Calculated properties

Task: estimate the r2SCAN+rVV10 result for Pt3Y8AsTe4 (space group R-3m).
Answer: Fermi-level density of states 0.74 per eV per atom